| formula | system | functional | remark | transition level above valence band of bixbyite In2O3 (+5/+4) [eV] |
|---|---|---|---|---|
| N_O near the a-Al2O3/bixbyite In2O3(001) interface | 7.2 Å into the bixbyite In2O3 from interface 1 | r2SCAN meta-GGA | one site in one model; a lower electronic state wasn't relaxed; the defect moves or rebonds away from this site; an unsure charge correction; the same calculation in HSE06 missed its lab check | 0.22 |